Calculated properties

When TiFeIrGa in No. 216 is calculated with r²SCAN+rVV10, the largest atomic moment is 0.73 μB, the magnetisation is 0.00 T and the lead of parallel spins over the best other order is -6 meV per magnetic atom.
We ran r²SCAN on cubic perovskite potassium magnesium fluoride and found that its density is 3.17 g/cm³, its energy above competing phases is -24 meV/atom and its cohesive energy is 4.62 eV/atom. Experimentally, it has a density of 3.2 g/cm³.
We ran HSE06 on CuZn₂AlSi₂O₈ in No. 146 and found that its energy of formation is -2.28 eV/atom.
When a Hf₂ZrO(311̄) slab in No. 9 is calculated with r²SCAN, the surface energy is 2.03 J/m2.
We ran r²SCAN on Ti3NbC2N2 in R-3m and found that its net moment is 0.00 μB/atom.
We ran r²SCAN on a Ti₇Nb₂N₉(011̄8) slab in No. 166 and found that its surface energy is 1.99 J/m2.
We ran LDA on Al4SiC4 in Pmmn and found that its net moment is 0.00 μB/atom.
When Ce2ZrO6 in C2/c is calculated with r²SCAN, the energy of formation is -3.69 eV/atom.
When Ge₂Si₅H₂ in No. 8 is calculated with r²SCAN+D4, the shear modulus is 20 GPa and the Young's modulus is 46 GPa.
We ran r²SCAN on La₄Y₂Cu₃P₃O₆ in No. 63 and found that its shear modulus is 61 GPa and its Young's modulus is 155 GPa.
When a Ra₂PO₂N₂H(001) slab in No. 19 is calculated with r²SCAN+rVV10, the semilocal electron affinity is -1.03 eV and the semilocal ionisation energy is 2.31 eV.
We ran r²SCAN on GdLu₂H₃O₃ in No. 62 and found that its density is 8.53 g/cm³, its energy above competing phases is 13 meV/atom and its cohesive energy is 5.57 eV/atom.
We ran HSEsol on Ag₁₆Cd₇SnSi₈Se₂₄S₈ in No. 8 and found that its net moment is 0.00 μB/atom.
We ran r²SCAN+rVV10 on MgWN2 in P63/mmc and found that its density is 10.19 g/cm³, its energy above competing phases is -225 meV/atom and its cohesive energy is 6.09 eV/atom.
We ran HSE06 on Ca₅Ni₄V₆O₂₄ in No. 98 (remark: the magnetic order is undecided) and found that its largest atomic moment is 1.71 μB, its magnetisation is 0.00 T and its lead of parallel spins over the best other order is -1 meV per magnetic atom.
When HfTiRu4Ge2 in R-3m is calculated with r²SCAN, the volume is 14.4 Å³/atom.
When BaHfSi₃S₉ in No. 188 is calculated with r²SCAN, the energy of formation is -1.15 eV/atom.
We ran r²SCAN+rVV10 on La₂Bi₉SnO₂Se₇ in No. 8 and found that its energy of formation is -0.92 eV/atom.
When KSrSiTe₃ in No. 12 is calculated with r²SCAN, the energy of formation is -1.11 eV/atom.
We ran r²SCAN+rVV10 on an InNb₅Te₃(001) slab in No. 8 and found that its surface energy is 0.71 J/m2.
We ran r²SCAN on Lu5MgAl5SiO18 in P21 and found that its energy of formation is -3.48 eV/atom.
We ran r²SCAN+rVV10 on Li₃₁ZnO(CN₂)₁₅(OH) in No. 8 and found that its density is 1.65 g/cm³, its energy above competing phases is 20 meV/atom and its cohesive energy is 4.81 eV/atom.
When MoNiB in Pnma is calculated with r²SCAN, the net moment is 0.00 μB/atom.
When a Cu₁₉As₂(011̄1) slab in No. 147 is calculated with r²SCAN, the surface energy is 1.39 J/m2.